{"compound": "trigonal SrGaAl2As", "space_group": "P3m1", "system": "silicon replacing gallium (Si_{Ga}), 1 of 6 replaced", "method": "SevenNet-0 (machine-learned potential)", "substitutional energy [eV]": -0.13}
{"compound": "trigonal TiMo7N8", "space_group": "P3m1", "system": "carbon replacing nitrogen (C_{N}) (site 2 of 4), 1 of 16 replaced", "method": "DFT-PBE", "substitutional energy [eV]": 0.80}
{"compound": "trigonal Sn4S5Se3", "space_group": "P3m1", "method": "DFT (LDA)", "remark": "doubtful: it includes the strain energy of another functional's geometry", "E_form [eV per atom]": -0.44}
{"compound": "trigonal In3Ga2AlSb6", "space_group": "P3m1", "method": "DFT-r2SCAN", "cell parameter a [Å]": 4.494, "cell length c [Å]": 22.07}
{"compound": "TiW2TaSi4", "space_group": "Pmm2", "method": "DFT-r2SCAN", "N(E) within ~0.4 eV of E_F [states/eV per atom]": 0.439}
{"compound": "rhombohedral AsPI6", "space_group": "R3", "method": "PBE+D3(BJ)", "hole effective mass m_h* harmonically averaged over directions [m_e]": 0.980, "isotropic shear modulus μ (Hill approximation) [GPa]": 10.21, "modulus of elasticity (Hill average) [GPa]": 24.87, "highest Γ-point phonon frequency of the simulation cell [1/cm]": 248.3, "energy relative to the composition-weighted average of PI3 and AsI3 in their R-3 forms [meV/atom]": 3.275}
{"compound": "Ga4Se3S", "space_group": "Cm", "system": "sheet, 4 layers", "method": "DFT (LDA)", "m_e* [m_e]": 0.14}
{"compound": "rhombohedral GaAlP2", "space_group": "R3m", "system": "(11-20) surface plane, 3.9 Å thick film", "method": "DFT-r2SCAN", "ionization energy [eV]": 6.11}
{"compound": "trigonal InGaAlAs3", "space_group": "P3m1", "system": "(11-20) surface plane, 10.4 Å thick film", "method": "DFT-HSE06", "E_vac − E_CBM [eV]": 3.96}
{"compound": "rhombohedral ZnCdGeSiO6", "space_group": "R3", "method": "DFT-PBE", "E_form [eV per atom]": -1.73}
{"compound": "trigonal ZrSSe", "space_group": "P3m1", "system": "nanosheet, 4L", "method": "LAK", "ionization energy [eV]": 6.15}
{"compound": "trigonal In2SeS", "space_group": "P3m1", "system": "nanosheet, 1L", "method": "DFT (LDA)", "remark": "doubtful", "E_vac − E_CBM [eV]": 5.09}
{"compound": "stishovite (SiO2)", "space_group": "P42/mnm", "system": "Ag substituting for Si, 1 in 8", "method": "DFT-r2SCAN", "cell parameter a [Å]": 4.254, "cell length c [Å]": 2.739, "average distance from the impurity site to the 6 nearest atoms [Å]": 1.986, "lattice volume change on a per-atom basis [%]": 5.989}
{"compound": "baddeleyite-type TiO2", "space_group": "P21/c", "system": "(001) surface plane, 12.3 Å thick film", "observed": "TiO2 (phase not stated): electron affinity = 4.1 eV (from conduction band minimum versus vacuum)", "method": "DFT-PBE", "E_vac − E_CBM [eV]": 4.93}
{"compound": "triclinic Al2TaNbN4O2", "space_group": "P1", "system": "carbon replacing nitrogen (C_{N}) (site 2 of 4), dopant: C, 25%", "method": "DFT-PBE", "calculated largest energy gap near the Fermi level [eV]": 1.217, "calculated E_gap (HOMO-LUMO) [eV]": 0.798}
{"compound": "L11 NiCu", "space_group": "R-3m", "system": "(10-10) surface plane, 6.4 Å thick film", "method": "DFT-r2SCAN", "surface energy γ [J/m^2]": 2.27}